DFT results

B3LYP-D4/C-PCM with no outer waters gives [Cu(C4H13N3)(H2O)]+ in water (roughly tetrahedral, singlet, ligand bound by 3 amine N; ligand, in any protonation state: diethylenetriamine) a shortest bond length from Cu to the ligand's amine N of 2.046 Å, a longest bond length from Cu to the ligand's amine N of 2.293 Å and a d(Cu–OH2) of 2.253 Å.